## a single Ag adatom at an A step (with a square microfacet) of Zr(0001)
transition-state theory on PBEsol results
remark: the same calculation in r2SCAN+rVV10 missed its lab check on barriers; the prefactor is assumed, and may be tenfold off
rate per path of descending the step by exchange (25 °C): 1.5e+06 s⁻¹
rate per path of descending the step by exchange (100 °C): 2.3e+07 s⁻¹
rate per path of descending the step by exchange (250 °C): 5.4e+08 s⁻¹
rate per path of descending the step by exchange (400 °C): 3.1e+09 s⁻¹

## amorphous In-Ga oxide (In:Ga = 1:2), In atom (bonded to 6 O; to 5 O without the defect; 3.68 Å from the defect) at an O vacancy (charge 0; the missing O was bonded to 1 In and 2 Ga; nearest metals Ga at 1.5 Å, In at 1.9 Å, Ga at 2.4 Å, In at 3.2 Å and Ga at 3.6 Å)
LAK on r2SCAN geometries results
remark: such values missed their lab check, which had only other elements; a learned potential made the glass
quadrupole coupling C_Q of ¹¹⁵In: 258 MHz

## cleavage of the Si–O bond by aqueous F⁻ in the Si(OH)F2-OSiH3 cluster model of SiO2, associative pathway, 4 additional explicit waters, etchant concentration 1 mol/L
ωB97M-V/SMD//B3LYP-D4 results
remark: this method missed its lab check; in ωB97M-V/SMD it lies below a neighboring minimum, so is no barrier from that side; the vibrations don't confirm a saddle
Gibbs energy of the first transition state relative to the separated reactants (Si-F forms, 25 °C): 8.5 kJ/mol

## amorphous Ga-Zn-O with Ga:Zn = 1:5, O atom (bonded to 4 Zn at 1.87 to 2.02 Å) (the lower in coupling of 2 such), pristine, quenched model 6
LAK on r2SCAN geometries results
remark: such values missed their lab check; a learned potential made the glass; the sign means little, as η is near 1
quadrupole coupling C_Q of ¹⁷O: 2.25 MHz

## thermal ALD of Pt on Pt(111) from PtF6, then CH3CH2OH, doses: 10 Pa for 2 s then 100 Pa for 10 s, with 5 s purges
a mean-field microkinetic model on RPBE//rev-vdW-DF2 (worse than guessing on published processes) results
remark: this model missed its lab check; etching; that may be false, as this functional puts deposition too far uphill
net Pt growth per cycle (200 °C): -3.2 atoms/nm²
net Pt growth per cycle (300 °C): -210 atoms/nm²
net Pt growth per cycle (400 °C): -46000 atoms/nm²

## fluorinated monoclinic HfO2(-111) with a surface F density of 18.3 × 10¹⁴ cm⁻², surface Hf atom (bonded to 3 O and 4 F, and to O of the adsorbate; 2.1 Å below the adsorbate-free surface's top heavy atom) beside intact adsorbed H2O, surface coverage 0.76 nm⁻²
r2SCAN ΔSCF on r2SCAN+rVV10 geometries results
remark: its lab check passed, but had no case like this; the surface is metastable, as it has a lower form; a bond of the surface opens; less sure for a transition metal in a compound
core-level Hf 4f7/2 binding-energy shift (relative to the substrate's own line): 1.09 eV
initial-state part of the Hf 4f7/2 shift (relative to the substrate's own line): 0.78 eV
final-state (screening) part of the Hf 4f7/2 shift (relative to the substrate's own line): 0.31 eV

## antipolar orthorhombic (Pbca) Hf0.25Zr0.75O2 with La on 12.5% of the cation sites and compensating vacancies on 3.12% of the O sites, stress-free, one quasi-random Zr21Hf7La4O62 cell
PBEsol results
remark: not checked against measurements
shortest edge of the pseudocubic cell: 5.081 Å
middle edge of the pseudocubic cell: 5.157 Å
longest edge of the pseudocubic cell: 5.285 Å

## In atom inserted into amorphous Ru50Ti50, starting positions at the largest voids, after relaxation, mean over sites
RPBE on r2SCAN geometries results
remark: the same calculation in r2SCAN missed its lab check; a learned potential made the glass; some hops end in hardly any well; single hops understate the barrier to diffusion
barrier of the easiest single hop: 1.02 eV

## otherwise H-covered 4H-SiC(11-20), band of the rock of SiH3 bonded to C (mixed with the motion of the slab's own bonds; the lower in wavenumber of 2 such; one mode per cell) at the reacting site after the step SiH4(g) → SiH3* + H* (at two bonded surface atoms (bare Si and bare C)), 1.1 nm² cell
rev-vdW-DF2 results
remark: not checked against measurements; the product may have lower forms; less sure, as it couples to atoms that were held
infrared intensity (per cell, field normal to the surface): 0.7 km/mol

## the reaction Rh(acac)3* → Rh(acac)2* + acac* on Rh(211) precovered with 0.6 CH3 per nm², 1.78 nm² cell, acac: acetylacetonate
r2SCAN+rVV10//rev-vdW-DF2 results
remark: the same calculation in rev-vdW-DF2 missed its lab check on clean surfaces' barriers; the energy of spin polarization is rev-vdW-DF2's; DFT didn't follow the whole path; the slab's lower magnetic state isn't used
activation barrier from the adsorbed reactant: 0.88 eV

## the gas-phase dissociative ionization e⁻ + SeMe(NiPr2) → Se(NiPr2) + CH3⁺ + 2 e⁻
B2GP-PLYP-D3(BJ)//ωB97X-D3(BJ) results
remark: not checked against measurements
thermochemical threshold energy at 0 K: 11.79 eV

## hydroxylated wurtzite ZnO(0001), with 5.6 bridging OH per nm², F atom (in ClF2; bonded to Cl, and to Zn of the surface) of reacted ClF3 (split into ClF2 (on O and Zn) and F (on Zn)), coverage 0.92 per nm²
r2SCAN+rVV10 results
remark: the slab has an unscreened polarization field; other products may be lower
bond length F-Cl: 1.97 Å
bond length F-Zn (to the surface): 2.09 Å
height above the adsorbate-free surface's top heavy atom: 0.8 Å

## low quartz (silica), Li–B defect pair (Li_i–B_Si), lowest formation energy configuration for each q
DD-r2SCAN results
remark: the supercell may bias an open shell's anisotropy; not checked against measurements
slope of the formation energy with tensile biaxial strain in the (001) plane (charge +1, Fermi level at the valence band top): -5 meV/%
slope of the formation energy with tensile strain under uniaxial stress along [100] (charge +1, Fermi level at the valence band top, minimum over orientations): -38 meV/%
slope of the formation energy with tensile strain under uniaxial stress along [100] (charge +1, Fermi level at the valence band top, maximum over orientations): 30 meV/%

## reaction HI* + O* → OH* + I* on Al/Cu-terminated θ-CuAl2(101)
rev-vdW-DF2 results
I-H distance in the transition state (breaking bond): 1.73 Å
H-O distance in the transition state (forming bond): 1.55 Å
magnitude of the transition state's imaginary frequency (rigid slab): 89 cm-1
net Bader charge on the adsorbate in the transition state: -1.77 e
zero-point correction to the forward barrier: -0.01 eV

## GaMe3 adsorbed on fluorinated α-Al2O3(0001), with 5.1 terminal F and 5.1 bridging F per nm², molecular adsorption, coverage 0.73 nm⁻²
ωB97M-V//r2SCAN+rVV10 results
remark: not checked against measurements; partly dissociated, with a bond stretched by over 18%; at best metastable, as a reacted form is lower in r2SCAN+rVV10; a bond of the surface opens
adsorption energy (negative if bound): -0.99 eV

## a-InGaZnO (In:Ga:Zn = 1:1:2), O atom (bonded to 2 Ga and 1 Zn; 2.85 Å from the defect) (the higher in shift of 2 such) at interstitial H (charge -1; as a hydroxyl; nearest metals Zn at 2.5 Å, Ga at 2.5 Å, Zn at 2.6 Å, Ga at 2.7 Å and Zn at 2.8 Å)
r2SCAN results
remark: not checked against measurements; a learned potential made the glass; metals trap two of the electrons, and in HSE06 such forms are almost never as stable as charge +1; includes a lasting rearrangement of the glass; without the cell's charged background, about 0.2 eV higher per unit of positive charge; with the core hole its sign may differ
initial-state O 1s binding-energy shift (relative to its element's mean in the defect-free film): 0.28 eV
initial-state O 1s binding-energy shift (relative to the same atom without the defect): -0.28 eV

## splitting of CHCHC(C)CHCH* into CHCHCCHCH* + C* on Si-terminated HfSi(210) (b < c < a axis setting)
harmonic transition-state theory on optB88-vdW//rev-vdW-DF2 results
remark: the same calculation in rev-vdW-DF2 missed its lab check on barriers; the surface itself rearranges
log10 of the forward rate constant in s⁻¹ (200 °C): 5.3
log10 of the forward rate constant in s⁻¹ (300 °C): 6.7
log10 of the forward rate constant in s⁻¹ (400 °C): 7.7
log10 of the backward rate constant in s⁻¹ (300 °C, per site at unit coverages): 6.5

## bare monoclinic ZrO2(001), ordered monolayer of the amine C10H6F17N (R-NH2 → RNH2*, R = 1H,1H,2H,2H-perfluorodecyl), 2.48 molecules per nm², 2 per cell
rev-vdW-DF2 results
remark: not checked against measurements; the surface may rebuild to a lower form; includes a rearrangement of the surface
reaction energy per molecule (from the uncoated surface and the gas, negative if favourable): -2.10 eV
reaction energy per area (from the uncoated surface and the gas, negative if favourable): -5.2 eV/nm²

## Mo in Im-3m, free-standing 4.91 nm thick (110) film, 22 atomic layers, 300 K, current along [001]
RPBE on rescaled r2SCAN geometries results
remark: not checked against measurements
ballistic conductance per width (Fermi level shifted by -0.2 eV): 74.7 G₀/nm
ballistic conductance per width (Fermi level shifted by -0.1 eV): 76.0 G₀/nm
ballistic conductance per width (Fermi level shifted by +0.1 eV): 80.9 G₀/nm
ballistic conductance per width (Fermi level shifted by +0.2 eV): 87.9 G₀/nm

## amorphous In-Zn-O with In:Zn = 1:3, Zn atom (bonded to 4 O; 3.82 Å from the defect) at interstitial H (charge +1; as a hydroxyl; nearest metals Zn at 2.4 Å, In at 2.5 Å, Zn at 2.5 Å, In at 2.6 Å and Zn at 3.0 Å)
LAK on r2SCAN geometries results
remark: such values missed their lab check; a learned potential made the glass
quadrupole coupling C_Q of ⁶⁷Zn: -16.0 MHz

## ordered Hf0.5Zr0.5O2 in Pc, H–La defect pair (H_i–La_Hf), polar orthorhombic phase, Hf and Zr in alternate (001) planes, charge +1, spin 1/2, about C1 symmetry, nucleus: Zr with 7 O at 2.01 to 2.35 Å, 2.11 Å from the atom with the most spin
PBEsol on HSE06 geometries results
remark: a lower, rearranged state exists
quadrupole coupling eQVzz/h of ⁹¹Zr: -15.3 MHz
net spin on the atom (in its Voronoi cell): -0.007 electrons

## dissociation of adsorbed cyclo[CCHCHCHCH] into cyclo[CCCHCHCH]* and H* on Si/Ti-terminated Ti5Si3(0001)
rev-vdW-DF2 results
remark: not checked against measurements; the program warned about an electronic state
reaction energy (each species adsorbed separately): -1.62 eV

## TaN (WC-type), defect-free bulk, loaded normal to the (0001) plane at 0 K, laterally constrained and unsheared, in its minimal cell (no slip allowed)
r2SCAN results
remark: not checked against measurements
ideal tensile strength (the highest normal stress): 115.2 GPa

## gaseous NbEtF4, name: ethyltetrafluoroniobium
CCSD(T)//ωB97X-D3(BJ) results
remark: not checked against measurements
vertical ionization energy: 10.83 eV
adiabatic ionization energy: 9.41 eV
vertical electron affinity: 0.94 eV
adiabatic electron affinity: 1.66 eV
anion vertical detachment energy: 2.15 eV

## F_O in a-InGaZnO4, O site originally coordinated by two Ga at 1.89 and 1.89 Å and one In at 2.20 Å
DD-PBE0 results
remark: a learned potential made the glass; not checked against measurements; one site in one model; includes a lasting rearrangement of the glass
Fermi level, counted upwards from the conduction band minimum, at which the ion takes two electrons and parts into a neutral O vacancy and a distant ion (charge +1): 0.36 eV

## gallium nitride (GaN), Ag substituting for Ga, charge +1, spin 3/2, about C3v symmetry, nucleus: Ag with 4 N at 2.14 Å, part of the defect and with the most spin
HSE06 results
remark: transition-metal guests' couplings missed their lab check; the orbital term is left out, and may be large
axial ¹⁰⁷Ag hyperfine coupling b (A∥ = a + 2b): -0.24 MHz

## reaction chd* → cyclo[CH2CHCHCHCHCH]* + H* on Ru(0001) precovered with 3.1 Me-amd per nm², 1.59 nm² cell, Me-amd: N,N'-dimethylacetamidinate, chd: 1,3-cyclohexadiene
harmonic transition-state theory on rev-vdW-DF2 results
remark: this method missed its lab check on clean surfaces' barriers; any barrier to entering the layer is left out; may be too fast, as any rise to the separated fragments isn't counted
log10 of the reaction probability per collision from the gas (300 °C, if the layer doesn't block it): -6.9

## vacancy on an O site with H incorporated, near the interface of Al2O3 on InAs(001) with In termination, 0.4 Å into the amorphous Al2O3 from interface 1, the upper cation-terminated (001) face of InAs against Al2O3
HSE06 results
remark: one site in one model; not checked against measurements
binding energy (positive if bound) relative to a free H atom (charge 0 before and after): 2.13 eV

## amorphous In-Zn-O with In:Zn = 1:2, In atom (bonded to 6 O; to 5 O without the defect; 2.78 Å from the defect) at interstitial H (charge +1; as a hydroxyl; nearest metals Zn at 2.3 Å, In at 2.5 Å, In at 2.6 Å, In at 2.8 Å and In at 2.9 Å)
LAK on r2SCAN geometries results
remark: such values missed their lab check, which had only other elements; a learned potential made the glass
quadrupole coupling C_Q of ¹¹⁵In: -344 MHz

## the gas-phase protolysis Rh(C2H4)2Cp + CH3SH → Rh(C2H4)2(CH3S) + CpH
transition-state theory with Eckart tunneling on ωB97M-V//ωB97X-D3(BJ) results
remark: this method missed its lab check on rates; part of the path wasn't followed, so the barrier may be higher
log10 of the reaction probability per collision (100 °C, high-pressure limit): -21.3
log10 of the reaction probability per collision (200 °C, high-pressure limit): -18.0
log10 of the reaction probability per collision (300 °C, high-pressure limit): -15.7
log10 of the reaction probability per collision (400 °C, high-pressure limit): -14.2

## α-bismuth telluride, Sn substituting for Te, occupying the 6c position, with site-to-neighbor distances to 3 Bi and 2 Te averaging 3.36 Å
r2SCAN+rVV10 results
remark: this charge state isn't settled
distance from the Sn atom to its nearest neighbour, Te (charge +4): 2.84 Å
displacement of the Sn atom from the lattice site (charge +4): 1.88 Å
distance from the Sn atom to its nearest neighbour, Te (charge +2): 2.94 Å
displacement of the Sn atom from the lattice site (charge +2): 1.03 Å

## a-InGaZnO (In:Ga:Zn = 1:3:2), Zn atom (bonded to 4 O at 1.94 to 2.00 Å), pristine, quenched model 8
r2SCAN with semicore states results
remark: such values missed their lab check; a learned potential made the glass; the sign means little, as η is near 1
quadrupole coupling C_Q of ⁶⁷Zn: 7.8 MHz